First-principles data

## C32H26F10N2O4 in P-1
r²SCAN+rVV10 results
average Bader charge of C: 0.35 e
average Bader charge of H: 0.12 e
average Bader charge of O: -1.23 e
average Bader charge of N: -1.34 e
average Bader charge of F: -0.67 e

## ferric niobate in Pnc2
r²SCAN+U results
average Bader charge of Fe: 1.98 e
average Bader charge of Nb: 2.88 e
average Bader charge of O: -1.21 e

## NbNiCu in Immm
r2SCAN meta-GGA results
average Bader charge of Nb: 0.98 e
average Bader charge of Ni: -0.55 e
average Bader charge of Cu: -0.43 e

## silver(I) sulfate in I-42m
r2SCAN meta-GGA results
average Bader charge of Ag: 0.73 e
average Bader charge of S: 4.03 e
average Bader charge of O: -1.37 e

## Sc2Se in P-3m1
r2SCAN meta-GGA results
average Bader charge of Sc: 0.77 e
average Bader charge of Se: -1.54 e

## Sr2CaMg in P4mm
r2SCAN meta-GGA results
average Bader charge of Sr: 0.69 e
average Bader charge of Ca: 0.47 e
average Bader charge of Mg: -1.85 e

## Sm3Ga in Pm-3m
r2SCAN meta-GGA results
average Bader charge of Sm: 0.62 e
average Bader charge of Ga: -1.85 e

## Cs2K3NaBr6 in C2/m
r²SCAN+rVV10 results
average Bader charge of Cs: 0.82 e
average Bader charge of K: 0.84 e
average Bader charge of Na: 0.89 e
average Bader charge of Br: -0.84 e

## RbOH·3H2O in P21/c
r²SCAN+rVV10 results
average Bader charge of Rb: 0.90 e
average Bader charge of O: -1.31 e
average Bader charge of H: 0.62 e

## MnPd6Ga2 in C2/m
r2SCAN meta-GGA results
average Bader charge of Mn: 0.92 e
average Bader charge of Pd: -0.35 e
average Bader charge of Ga: 0.59 e

## VWPt4 in P4/mmm
r2SCAN meta-GGA results
average Bader charge of V: 1.22 e
average Bader charge of W: 1.04 e
average Bader charge of Pt: -0.56 e

## ScIr5P in P4/mmm
r2SCAN meta-GGA results
average Bader charge of Sc: 1.65 e
average Bader charge of Ir: -0.35 e
average Bader charge of P: 0.11 e

## CoAuAl2 in P4/mmm
r2SCAN meta-GGA results
average Bader charge of Co: -1.83 e
average Bader charge of Au: -1.80 e
average Bader charge of Al: 1.82 e

## Nb4ZnB in P4/mcc
r2SCAN meta-GGA results
average Bader charge of Nb: 0.58 e
average Bader charge of Zn: -0.85 e
average Bader charge of B: -1.47 e

## CuNpF6 in P-1
r²SCAN+U results
average Bader charge of Cu: 1.46 e
average Bader charge of Np: 2.84 e
average Bader charge of F: -0.72 e

## Fr2NaAmBr6 in Fm-3m
r²SCAN+rVV10 results
average Bader charge of Fr: 0.88 e
average Bader charge of Na: 0.87 e
average Bader charge of Am: 1.87 e
average Bader charge of Br: -0.75 e